Within TM, Zr2SnPtTe8 (P3m1) is found to have a density of states within about 0.4 eV of the Fermi level of 0.340 states/eV per atom. Within DFT-LDA, Ba3Hf2TiP6 (C2/m) is found to have a density of states within about 0.4 eV of the Fermi level of 0.281 states/eV per atom. Within DFT (PBEsol), Pd9AlIn2 (Immm) is found to have a density of states within about 0.4 eV of the Fermi level of 0.557 states/eV per atom, a shear modulus (Hill average) of 50.41 GPa, a Young's modulus (Hill average) of 138.2 GPa, a highest zone-centre vibration of the computed cell of 251.6 cm⁻¹, an energy of mixing from Pd3In and Pd3Al in the I4/mmm structure of 1.076 meV/atom and a Poisson's ratio (Hill average) of 0.370. Within HSE06 hybrid DFT, Y3GeTe2 (C2/m) is found to have a density of states within about 0.4 eV of the Fermi level of 0.288 states/eV per atom. Pt2AlGa (P4/mmm) was studied in DFT (PBEsol), where its density of states within about 0.4 eV of the Fermi level equals 0.419 states/eV per atom and its highest zone-centre vibration of the computed cell equals 255.3 cm⁻¹. Within HSEsol, YAg2Si2 (Fmmm) is found to have a density of states within about 0.4 eV of the Fermi level of 0.176 states/eV per atom. Sr2Mg2Ag4AlIn3 (Cm) was studied in r2SCAN+D4, where its density of states within about 0.4 eV of the Fermi level equals 0.381 states/eV per atom and its energy of mixing from SrMgAg2In2 and SrMgAg2Al2 in the P-3m1 structure equals 2.507 meV/atom. ScPdNi4 (F-43m) was studied in r2SCAN meta-GGA, where its density of states within about 0.4 eV of the Fermi level equals 1.160 states/eV per atom. Within vdW-DF3-opt2, BaSrMg2 (P4/mmm) is found to have a density of states within about 0.4 eV of the Fermi level of 0.920 states/eV per atom and an energy of mixing from BaMg and SrMg in the Pmma structure of 5.827 meV/atom. YLu3Ag2O4 (Amm2) was studied in DFT (PBEsol), where its density of states within about 0.4 eV of the Fermi level equals 0.188 states/eV per atom, its shear modulus (Hill average) equals 38.91 GPa, its Young's modulus (Hill average) equals 102.0 GPa, its highest zone-centre vibration of the computed cell equals 610.1 cm⁻¹, its energy of mixing from Y2AgO2 and Lu2AgO2 in the I4/mmm structure equals 1.787 meV/atom and its Poisson's ratio (Hill average) equals 0.311. Within r2SCAN meta-GGA, WAl5 (R-3c) is found to have a density of states within about 0.4 eV of the Fermi level of 0.255 states/eV per atom. BaCuGe3 (I4mm) was studied in HISS, where its density of states within about 0.4 eV of the Fermi level equals 0.178 states/eV per atom. B2In2PAs3 (Cm) was studied in DFT (PBEsol), where its density of states within about 0.4 eV of the Fermi level equals 0.157 states/eV per atom and its highest zone-centre vibration of the computed cell equals 658.2 cm⁻¹. Within DFT (PBEsol), CdHgSb2As2 (Pm) is found to have a density of states within about 0.4 eV of the Fermi level of 0.377 states/eV per atom, a highest zone-centre vibration of the computed cell of 173.5 cm⁻¹ and an energy of mixing from HgSbAs and CdSbAs in the R3m structure of 3.383 meV/atom. WNb3Se4Te4 (P3m1) was studied in r2SCAN meta-GGA, where its density of states within about 0.4 eV of the Fermi level equals 0.620 states/eV per atom. Within r2SCAN meta-GGA, SrCu5 (F-43m) is found to have a density of states within about 0.4 eV of the Fermi level of 0.478 states/eV per atom and a highest zone-centre vibration of the computed cell of 253.3 cm⁻¹. Ti6Zn2AlIn3 (I4mm) was studied in HSE12s, where its density of states within about 0.4 eV of the Fermi level equals 0.629 states/eV per atom and its energy of mixing from Ti3ZnAl2 and Ti3ZnIn2 in the P4/mmm structure equals 6.368 meV/atom. Zr3Au6Fe2Co (C2/m) was studied in HSE06 hybrid DFT, where its density of states within about 0.4 eV of the Fermi level equals 0.344 states/eV per atom, its shear modulus (Hill average) equals 68.26 GPa, its Young's modulus (Hill average) equals 181.0 GPa, its Poisson's ratio (Hill average) equals 0.326, its longitudinal speed of sound in a polycrystal equals 4.370 km/s and its transverse speed of sound in a polycrystal equals 2.221 km/s. CuPb2As3 (Cc) was studied in optB86b-vdW, where its density of states within about 0.4 eV of the Fermi level equals 0.267 states/eV per atom. Within HSE06+D3(BJ), Ta2AgF12 (P-1) is found to have a density of states within about 0.4 eV of the Fermi level of 0.186 states/eV per atom. Ca3MgRh4N4 (I4/mmm) was studied in r2SCAN meta-GGA, where its density of states within about 0.4 eV of the Fermi level equals 0.457 states/eV per atom, its highest zone-centre vibration of the computed cell equals 807.0 cm⁻¹ and its energy of mixing from CaRhN and MgRhN in the P4/mmm structure equals 44.20 meV/atom. Within LAK, HfSe (P6_3/mmc) is found to have a density of states within about 0.4 eV of the Fermi level of 0.287 states/eV per atom. Within HSE06 hybrid DFT, In4NSb3 (Pmm2) is found to have a density of states within about 0.4 eV of the Fermi level of 0.092 states/eV per atom. Within DFT-LDA, BaAuSn3 (I4mm) is found to have a density of states within about 0.4 eV of the Fermi level of 0.285 states/eV per atom. Cr2FeCo3Ga2C2 (Fmmm) was studied in r2SCAN meta-GGA, where its density of states within about 0.4 eV of the Fermi level equals 0.521 states/eV per atom, its spin polarisation near the Fermi level equals -29.54 %, its highest zone-centre vibration of the computed cell equals 710.6 cm⁻¹, its largest spin moment on one atom equals 1.978 μB and its energy of mixing from CrCo2GaC and CrFe2GaC in the P4/mmm structure equals -6.379 meV/atom. Within LAK, Zr2STe2Se (Cm) is found to have a density of states within about 0.4 eV of the Fermi level of 0.117 states/eV per atom. Within OFR2, CrSi2-type TaGe2 is found to have a density of states within about 0.4 eV of the Fermi level of 0.311 states/eV per atom. In7N3Sb4 (R3) (at 2 GPa) was studied in r2SCAN meta-GGA, where its density of states within about 0.4 eV of the Fermi level equals 0.200 states/eV per atom. Within DFT-LDA, Sc4InGa (Amm2) is found to have a density of states within about 0.4 eV of the Fermi level of 1.209 states/eV per atom. TiAg3 (P6_3/mmc) was studied in DFT (PBEsol), where its density of states within about 0.4 eV of the Fermi level equals 0.997 states/eV per atom, its spin polarisation near the Fermi level equals 17.87 %, its shear modulus (Hill average) equals 37.06 GPa, its Young's modulus (Hill average) equals 100.9 GPa, its elastic constant C11 equals 162.5 GPa and its elastic constant C12 equals 114.6 GPa. Cu3Au3Ga2 (Fmmm) was studied in PBEsol+D3(BJ), where its density of states within about 0.4 eV of the Fermi level equals 0.314 states/eV per atom. SrCu4Ag (R3m) was studied in r2SCAN meta-GGA, where its density of states within about 0.4 eV of the Fermi level equals 0.385 states/eV per atom and its highest zone-centre vibration of the computed cell equals 248.3 cm⁻¹.